CdSr₂O₃(101̄0) surface in P3̄m1, 15.4 Å film by sX-LDA (remark: doubtful: the cells may differ in a second way, such as a distortion that only some of them made, so their differences needn't come from the stated change) -> theoretical smallest direct gap 2.243 eV
SnHf₂Se₆ in P3̄1m, two-dimensional (2D) nanosheet, 2 layers by HSE06+D3 -> theoretical smallest direct gap 1.356 eV
Pb₂HgBr₄(110) surface in C2/m, 4.2 Å film by DFT (PBEsol) -> theoretical smallest direct gap 2.316 eV
TlAg₂NaSe₂(112̄0) surface in P3̄m1, 6.7 Å film by hybrid DFT (HSE06) -> theoretical smallest direct gap 1.543 eV